First-principles data

Zr3S2Se2Te2 (No. 156), P3m1 ordering, 21% unlike pairs
functional: PET-OMat-S (machine-learned potential)
remark: doubtful: it includes the strain energy of another functional's geometry
E − E(P3m1 order, 16% unlike pairs): -35.16 meV per atom